With r²SCAN+rVV10, we obtain for the (0001) facet of barium platinum germanide (Ba<sub>2</sub>Pt<sub>3</sub>Ge<sub>3</sub>) [P6<sub>3</sub>/mcm] (remark: may be polar) a surface energy of 0.9 J/m2.
Calculations on NiAu<sub>17</sub>In<sub>9</sub>Sn<sub>9</sub> intermetallic [P31m] with r2SCAN meta-GGA yield a formation energy of -0.2 eV/atom.
With r2SCAN meta-GGA, we obtain for hardystonite (ZnCa<sub>2</sub>Si<sub>2</sub>O<sub>7</sub>) a density of 3.42 g/cm³, an energy above competing phases of 8 meV/atom and a cohesive energy of 5.90 eV/atom. Experimentally, it has a density of 3.4 g/cm³ (hardystonite, natural mineral, from specific gravity).
Calculations on titanium mercury lead boride (Ti<sub>10</sub>Hg<sub>2</sub>PbB<sub>16</sub>) [P3m1] with r2SCAN meta-GGA yield a formation energy of -0.9 eV/atom.
Calculations on lithium molybdenum indium phosphide (LiMoIn<sub>26</sub>P<sub>26</sub>) [R3m] with HSE06 hybrid DFT yield a calculated band gap of 0.6 eV.
With HSE06 hybrid DFT, we obtain for MoBaO<sub>2</sub>F<sub>4</sub> [P1] a calculated band gap of 5.1 eV.
With DFT (PBEsol), we obtain for the (011) surface of Ti4CuAu3 [Pmm2] a surface energy of 1.9 J/m2.
With r²SCAN+rVV10, we obtain for TlPa3O8 [P-3m1] a density of 9.47 g/cm³, an energy above competing phases of 57 meV/atom and a cohesive energy of 7.26 eV/atom.
Calculations on Zr3TeO8 [Pc] with r2SCAN meta-GGA yield a volume of 12 Å³/atom.
Calculations on Zr<sub>6</sub>C<sub>5</sub>O(131) [C2/m] with r2SCAN meta-GGA yield a surface energy of 1.6 J/m2.
Calculations on yttrium magnesium oxide (YMgO) [Cmce] with r2SCAN meta-GGA yield a volume of 21 Å³/atom.
Calculations on chromium zirconium nitride (Cr<sub>4</sub>ZrN<sub>5</sub>) [I4/m] with r2SCAN meta-GGA yield a formation energy of -1.0 eV/atom.
Calculations on scheelite-type yttrium arsenate with HSE06 hybrid DFT yield a complexity factor of the electrons in HSE06 of 1, an electron mass in HSE06, in the lightest direction of 0.48 mₑ, an electron mass in HSE06, in the heaviest direction of 0.53 mₑ, a least vertical distance from the electrons' band to the next, near its edge, in HSE06 of 1.35 eV, an assured complexity factor of the electrons in HSE06 of 1 and an assured density-of-states mass of the electrons in HSE06 of 0.48 mₑ.
Calculations on Cd5OS4 [I-4m2] with r2SCAN meta-GGA yield a density of 5.07 g/cm³, an energy above competing phases of 48 meV/atom and a cohesive energy of 2.85 eV/atom.
Calculations on MgBeInAsTe2 [P63mc] with r²SCAN+rVV10 yield a net magnetic moment of 0.0 μB/atom.
Calculations on K2WMo2O10 [P212121] with r²SCAN+U+rVV10, with faces that a learned potential relaxed and DFT didn't yield a formation energy of a 5 nm particle, from slabs that a learned potential relaxed and DFT didn't of -2.076 eV per atom.
Calculations on ZrZnAl<sub>6</sub> intermetallic [P4/mmm] with r2SCAN meta-GGA yield a net magnetic moment of 0.0 μB/atom.
With r²SCANh, we obtain for Cd<sub>12</sub>Hg<sub>2</sub>CuGdS<sub>16</sub> [I-42m] a calculated band gap of 1.2 eV.
Calculations on BiAsTe<sub>3</sub> [Fdd2] with r²SCAN+rVV10 yield a shear modulus of 13 GPa and a Young's modulus of 33 GPa.
Calculations on MgFe [P6/mmm] with DFT (PBEsol) yield a density of 4.13 g/cm³, an energy above competing phases of 482 meV/atom and a states at Fermi level of 0.99 per eV per atom.
Calculations on HgRh2S4 [P2/m] with r2SCAN meta-GGA yield a shear modulus of 18 GPa and a Young's modulus of 48 GPa.
Calculations on Mo2Ru5Zn3 [Cmcm] with r2SCAN meta-GGA yield a volume of 14 Å³/atom.
Calculations on GeMoO<sub>5</sub> [P2/c] with r²SCAN+U+rVV10 yield a shear modulus of 52 GPa and a Young's modulus of 119 GPa.
Calculations on the (101) facet of barium cadmium selenide (BaCdSe<sub>2</sub>) [Pnma] with r2SCAN meta-GGA yield an ionization energy of 4.8 eV.
With r²SCAN+rVV10, we obtain for PtGe<sub>2</sub>Te<sub>2</sub>I<sub>2</sub>Cl<sub>2</sub>(0001) [P-3m1] a surface energy of 0.1 J/m2.
With the study of a defect (r²SCAN, against HSE06's band edges), we obtain for interstitial Ar in orthorhombic ZnSiN2 [Pna21] a defect's formation energy in mid-gap, under the growth that favours it of 10.03 eV and an interstitial's formation energy in mid-gap, from its element of 10.03 eV.
Calculations on Hf<sub>6</sub>YbO<sub>10</sub>N<sub>2</sub> [P1] with r2SCAN meta-GGA yield a formation energy of -3.4 eV/atom.
With r2SCAN meta-GGA, we obtain for the (01-12) facet of strontium scandium oxide (Sr<sub>3</sub>Sc<sub>4</sub>O<sub>9</sub>) [R3] a surface energy of 1.0 J/m2.
Calculations on indium hafnium oxide (In<sub>2</sub>HfO<sub>3</sub>) [Pnma] with r²SCAN+rVV10 yield a bulk modulus of 34 GPa.
Calculations on Tl2MoO6 [I41/acd] with r2SCAN meta-GGA yield a density of 7.99 g/cm³, an energy above competing phases of 54 meV/atom and a cohesive energy of 4.29 eV/atom.
Calculations on Sc<sub>4</sub>GeP<sub>3</sub> [Pm-3m] with r2SCAN meta-GGA yield a formation energy of -1.4 eV/atom.
Calculations on LiBiMg7Sn3O16 [P1] with r2SCAN meta-GGA yield a formation energy of -2.3 eV/atom.